DFT results

- Al₂Se₃ [P-3m1]: DFT-LDA (remark: doubtful: the gap is so narrow that the bands may be inverted) electron effective mass m* 0.25 m_e
- CdSO₄ [F-43m], at 1.5 GPa: GGA-PBEsol electron effective mass m* 0.54 m_e